First-principles data

compound, symmetry, theory, result
Nb3Se4Te4W, P3m1, HSE, calculated band gap 0.00 eV
AuCu2La, R3m, GGA-PBEsol, density of states within about 0.2 eV of the Fermi level 0.624 states/eV per atom; mean Fermi velocity 4.423 10⁵ m/s; shear modulus (Hill average) 30.16 GPa; Young's modulus (Hill average) 81.49 GPa; elastic constant C11 148.2 GPa; elastic constant C12 71.96 GPa
AlY3Zn2, P4/mmm, GGA-PBEsol, lowest optical phonon at the zone centre (negative if imaginary) 89.23 cm⁻¹
AsHMg2, R-3m, HSE, calculated band gap 2.52 eV